According to PBEsol, ordered LiTa₀.₅Nb₀.₅O₃ in R3̄ (+1.2% biaxial strain parallel to (0001)) has a unit-cell edge length a of 5.228 Å, a unit-cell edge length c of 13.61 Å, a calculated density of 5.934 g/cm^3, a mean nearest-neighbour (NN) spacing of 1.992 Å, a shortest Nb–X distance (X in the first shell) of 1.983 Å and a longest Nb–X distance (X = first-shell neighbor) of 1.983 Å. According to PBE, a free-standing 2D crystal of NbReS₄ has a unit-cell edge length a of 3.209 Å, a unit-cell edge length b of 5.562 Å, a mean nearest-neighbour (NN) spacing of 2.411 Å, a thickness t measured between outermost atomic centres of 3.196 Å, a shortest Nb–X distance (X in the first shell) of 2.450 Å and a longest Nb–X distance (X = first-shell neighbor) of 2.464 Å. At the PBEsol level, CoPt₂Ni in Cmmm shows a unit-cell edge length a of 5.346 Å, a unit-cell edge length b of 7.219 Å, a unit-cell edge length c of 2.671 Å, a calculated density of 16.36 g/cm^3, a mean nearest-neighbour (NN) spacing of 2.613 Å and a shortest Pt–X distance (X in the first shell) of 2.613 Å. According to PBE+U, Sr₃CrAlO₆ in R3̄c has a unit-cell edge length a of 9.707 Å and a unit-cell edge length c of 10.72 Å. At the PBEsol level, MgGeN2 in R3m (-0.75% biaxial strain in the (0001) plane) shows a unit-cell edge length a of 3.176 Å, a unit-cell edge length c of 16.24 Å, a calculated density of 4.385 g/cm^3, a mean nearest-neighbour (NN) spacing of 1.870 Å, a shortest Mg–X distance (X in the first shell) of 1.984 Å and a longest Mg–X distance (X = first-shell neighbor) of 2.141 Å. As measured, unstrained MgGeN2 (Pna21) has a density of 4.41 g/cm³ (X-ray density, X-ray powder diffraction). According to PBE, ordered Pb₃Cd₀.₅Zn₀.₅Se₄ in P2/m (+1.5% biaxial strain parallel to (001)) has a unit-cell edge length a of 7.447 Å, a unit-cell edge length b of 4.414 Å, a unit-cell edge length c of 14.26 Å, a calculated density of 7.464 g/cm^3, a mean nearest-neighbour (NN) spacing of 2.826 Å and a shortest Zn–X distance (X in the first shell) of 2.455 Å. At the PBEsol level, K₃TaNb₂O₉ in Cm (+2% biaxial strain parallel to (001)) shows a unit-cell edge length a of 5.762 Å, a unit-cell edge length b of 17.27 Å, a unit-cell edge length c of 3.943 Å, a calculated density of 5.314 g/cm^3, a mean nearest-neighbour (NN) spacing of 2.079 Å and a shortest O–X distance (X in the first shell) of 1.881 Å. According to PBEsol, zinc-blende CdS in F4̄3m (at a pressure of 1 GPa) has a unit-cell edge length a of 5.803 Å, a calculated density of 4.911 g/cm^3, a mean nearest-neighbour (NN) spacing of 2.513 Å, a shortest S–X distance (X in the first shell) of 2.513 Å, a longest S–X distance (X = first-shell neighbor) of 2.513 Å and a (V − V0)/V0 of -1.617 %. As measured, CdS (cubic, F-43m) at ambient pressure has a density of 4.82 g/cm³. As measured, CdS (β (cubic), F-43m) at ambient pressure has a = 5.818 Å. At the PBEsol level, Sr2H2ClBr in P4mm (at 4 GPa) shows a unit-cell edge length a of 4.028 Å, a unit-cell edge length c of 6.783 Å, a calculated density of 4.415 g/cm^3, a mean nearest-neighbour (NN) spacing of 2.615 Å, a shortest H–X distance (X in the first shell) of 2.404 Å and a longest H–X distance (X = first-shell neighbor) of 2.415 Å. At the r2SCAN level, TiMoN in I4̄m2 (+1.6% biaxial strain parallel to (001)) shows a unit-cell edge length a of 4.314 Å, a unit-cell edge length c of 7.817 Å, a calculated density of 7.207 g/cm^3, a mean nearest-neighbour (NN) spacing of 2.072 Å, a shortest Mo–X distance (X in the first shell) of 2.075 Å and a longest Mo–X distance (X = first-shell neighbor) of 2.160 Å. According to PBEsol, PtNi₂ in P3̄m1 has a unit-cell edge length a of 2.628 Å, a unit-cell edge length c of 6.155 Å, a calculated density of 14.10 g/cm^3 and a mean nearest-neighbour (NN) spacing of 2.485 Å. According to PBE, In₃BN₄ in Pm has a unit-cell edge length a of 5.379 Å, a unit-cell edge length b of 3.400 Å, a unit-cell edge length c of 5.821 Å, a calculated density of 6.416 g/cm^3, a mean nearest-neighbour (NN) spacing of 1.875 Å and an interaxial angle β in the conventional cell of 91.16 °. At the PBE level, Ta₂WN₃ in P6̄ (-2.25% strain applied along the [0001] axis) shows a unit-cell edge length a of 5.231 Å, a unit-cell edge length c of 2.852 Å, a calculated density of 14.44 g/cm^3, a mean nearest-neighbour (NN) spacing of 2.082 Å, a shortest N–X distance (X in the first shell) of 2.047 Å and a longest N–X distance (X = first-shell neighbor) of 2.161 Å. At the r2SCAN level, Cu₂ScAlO₄ in C2/m (+0.5% strain applied along the [010] axis) shows a unit-cell edge length a of 11.45 Å, a unit-cell edge length b of 3.045 Å, a unit-cell edge length c of 5.295 Å, a calculated density of 4.785 g/cm^3, a mean nearest-neighbour (NN) spacing of 1.881 Å and a shortest Cu–X distance (X in the first shell) of 1.844 Å. According to PBEsol, MgGaAlO₄ in Imma has a unit-cell edge length a of 5.780 Å, a unit-cell edge length b of 5.858 Å, a unit-cell edge length c of 8.255 Å, a calculated density of 4.396 g/cm^3, a mean nearest-neighbour (NN) spacing of 1.941 Å and a shortest Al–X distance (X in the first shell) of 1.923 Å. At the PBEsol level, ordered Ge₀.₉Si₀.₁ in R3m (-0.5% biaxial strain parallel to (0001)) shows a unit-cell edge length a of 3.972 Å, a unit-cell edge length c of 48.92 Å, a calculated density of 5.081 g/cm^3, a mean nearest-neighbour (NN) spacing of 2.429 Å, a shortest Ge–X distance (X in the first shell) of 2.398 Å and a longest Ge–X distance (X = first-shell neighbor) of 2.459 Å. According to PBEsol, ordered InP₀.₅As₀.₅ in P3m1 has a unit-cell edge length a of 4.221 Å, a unit-cell edge length c of 6.938 Å, a calculated density of 5.204 g/cm^3, a mean nearest-neighbour (NN) spacing of 2.572 Å, a shortest In–X distance (X in the first shell) of 2.555 Å and a longest In–X distance (X = first-shell neighbor) of 2.638 Å. According to LDA, Sc₂AlN₃ in C2/m has a unit-cell edge length a of 10.13 Å, a unit-cell edge length b of 3.059 Å, a unit-cell edge length c of 8.625 Å, a calculated density of 4.368 g/cm^3, a mean nearest-neighbour (NN) spacing of 2.104 Å and an interaxial angle β in the conventional cell of 115.3 °. According to PBE, a free-standing 2D crystal of WTe₂ has a unit-cell edge length a of 3.559 Å, a mean nearest-neighbour (NN) spacing of 2.743 Å, a thickness t measured between outermost atomic centres of 3.636 Å, a shortest W–X distance (X in the first shell) of 2.743 Å and a longest W–X distance (X = first-shell neighbor) of 2.743 Å. At the PBEsol level, InNbO₄ in P4̄m2 (at a pressure of 2 GPa) shows a unit-cell edge length a of 3.496 Å, a unit-cell edge length c of 5.414 Å, a calculated density of 6.819 g/cm^3, a mean nearest-neighbour (NN) spacing of 2.016 Å, a shortest Nb–X distance (X in the first shell) of 1.950 Å and a longest Nb–X distance (X = first-shell neighbor) of 1.950 Å. According to r2SCAN, TaWRu₃Co₃ in P4mm (+1.5% biaxial strain parallel to (001)) has a unit-cell edge length a of 3.798 Å, a unit-cell edge length c of 7.305 Å, a calculated density of 13.31 g/cm^3, a mean nearest-neighbour (NN) spacing of 2.596 Å, a shortest W–X distance (X in the first shell) of 2.605 Å and a longest W–X distance (X = first-shell neighbor) of 2.686 Å. According to PBEsol, LiBiV₂O₇ in C2 (-0.8% strain applied along the [001] axis) has a unit-cell edge length a of 7.130 Å, a unit-cell edge length b of 8.763 Å, a unit-cell edge length c of 4.878 Å, a calculated density of 4.740 g/cm^3, a mean nearest-neighbour (NN) spacing of 1.787 Å and a shortest Bi–X distance (X in the first shell) of 2.212 Å. At the r2SCAN level, YScO₃ in R3̄ shows a unit-cell edge length a of 5.551 Å, a unit-cell edge length c of 14.73 Å, a calculated density of 4.610 g/cm^3, a mean nearest-neighbour (NN) spacing of 2.117 Å and a shortest distance between scandium and a neighbouring atom of 2.093 Å. In the lab, YScO3 (perovskite, Pnma) shows a density of 4.931 g/cm³ (from unit-cell volume). According to PBE, Ta₂O₅ in Cm (-0.8% strain applied along the [001] axis) has a unit-cell edge length a of 12.75 Å, a unit-cell edge length b of 7.071 Å, a unit-cell edge length c of 7.151 Å, a calculated density of 7.998 g/cm^3, a mean nearest-neighbour (NN) spacing of 1.950 Å and a shortest Ta–X distance (X in the first shell) of 1.868 Å. Experiment gives unstrained Ta2O5 (rhombic) a density of 8.2 g/cm³. At the PBE level, Ni₂Ge in P6₃/mmc shows a unit-cell edge length a of 4.030 Å, a unit-cell edge length c of 5.099 Å, a calculated density of 8.799 g/cm^3 and a mean nearest-neighbour (NN) spacing of 2.401 Å. Experimentally, Ni2Ge (P63/mmc) has a = 3.934, c = 5.056 Å (B8_1). According to PBE, MnNiAs₂ in P3̄m1 (remark: not the ground state) has a unit-cell edge length a of 3.573 Å, a unit-cell edge length c of 5.410 Å, a calculated density of 7.313 g/cm^3 and a mean nearest-neighbour (NN) spacing of 2.453 Å. According to r2SCAN, Au₃Cu₅Sb₈ in P3̄m1 (-2% biaxial strain parallel to (0001)) has a unit-cell edge length a of 4.193 Å, a unit-cell edge length c of 21.53 Å, a calculated density of 9.534 g/cm^3, a mean nearest-neighbour (NN) spacing of 2.687 Å, a shortest Au–X distance (X in the first shell) of 2.739 Å and a longest Au–X distance (X = first-shell neighbor) of 2.860 Å. At the PBE level, ordered Zr₀.₅Ti₀.₅O₂ in Pmn2₁ shows a unit-cell edge length a of 3.141 Å, a unit-cell edge length b of 9.540 Å, a unit-cell edge length c of 4.756 Å, a calculated density of 4.732 g/cm^3, a mean nearest-neighbour (NN) spacing of 2.002 Å and a shortest Ti–X distance (X in the first shell) of 1.924 Å. Experiment gives Zr0.5Ti0.5O2 (orthorhombic, Pbcn) a density of 5.06 g/cm³. According to rev-vdW-DF2, 2H-MoTe₂ has a unit-cell edge length a of 3.534 Å, a unit-cell edge length c of 14.06 Å, a calculated density of 7.666 g/cm^3, a mean nearest-neighbour (NN) spacing of 2.731 Å, a shortest Mo–X distance (X in the first shell) of 2.731 Å and a longest Mo–X distance (X = first-shell neighbor) of 2.731 Å. Measurements on it find a = 3.519, c = 13.964 Å (2H, slightly Te-deficient, MoTe2-x with x 0.01 to 0.1) and a density of 7.7 g/cm³ (hexagonal, 298 K). At the PBE level, TiSiC₂ in P6₃mc (-3% strain applied along the [11̄00] axis) shows a unit-cell edge length a of 3.171 Å, a unit-cell edge length c of 10.52 Å, a calculated density of 3.558 g/cm^3, a mean nearest-neighbour (NN) spacing of 1.914 Å, a shortest C–X distance (X in the first shell) of 1.888 Å and a longest C–X distance (X = first-shell neighbor) of 2.121 Å. According to PBE+U, NaTl₂CrF₆ in Fm3̄m has a unit-cell edge length a of 8.610 Å. According to r2SCAN, Zr₄WC₅ in R3̄m (-1% biaxial strain parallel to (0001)) has a unit-cell edge length a of 3.241 Å, a unit-cell edge length c of 40.41 Å, a calculated density of 8.250 g/cm^3, a mean nearest-neighbour (NN) spacing of 2.288 Å, a shortest C–X distance (X in the first shell) of 2.220 Å and a longest C–X distance (X = first-shell neighbor) of 2.343 Å.